Computed values

We ran HSE06+D3 on (As2)(S6)2(As4O6)2 (R-3m) and found that its formation energy is -0.59 eV/atom. We ran r²SCAN+rVV10 on the (001) surface of triclinic Ag3CdIn4 (P1) and found that its surface energy is 0.64 J/m2. We ran DFT-r2SCAN on chalcopyrite-type ZnSnP2 and found that its bulk modulus is 74 GPa. Experiment gives it a bulk modulus of 69.4 GPa (chalcopyrite, 298 K). When rhombohedral LiSr6Al6TaO18 (R-3) is calculated with DFT-r2SCAN, the bulk modulus is 62 GPa.